Computed values

formula & functional & remark & adsorption energy at the step's foot, from the free atom (negative if bound) [eV] \\
\hline
isolated Cu adatom at an Mg-alloyed A-type step edge on Cu(111) (Mg in alternate edge sites) & RPBE & the same calculation in r2SCAN+rVV10 missed its lab check on metal adatoms; the adatom is metastable, as it's lower once it enters or rearranges the surface; the added element's arrangement is assumed & -2.804 \\